Calculated properties

Calculations on WC (tungsten carbide) (space group P-6m2) (WC-type, (10-11)[-12-10] shear, other stress components relaxed) with r²SCAN yield a small-strain shear modulus of 274 GPa.
Calculations on CuAl2 (copper dialuminide) (space group I4/mcm) (C16 phase, pure shear stress on the (011) plane in the [11-1] direction) with r²SCAN yield a small-strain shear modulus of 56 GPa.
Calculations on Ru (ruthenium) (space group Fm-3m) (sheared along [1-10] on (111), cell otherwise free to relax) with r²SCAN yield a small-strain shear modulus of 153 GPa.
Calculations on Ti2AlC (space group P6_3/mmc) (MAX phase, (0001)[1-100] shear, other stresses relaxed) with r²SCAN yield a small-strain shear modulus of 119 GPa.
Calculations on Pt (platinum) (space group Fm-3m) (sheared along [1-10] on (110), cell otherwise free to relax) with r²SCAN (remark: a lower, probably false magnetic state was set aside) yield a small-strain shear modulus of 43 GPa.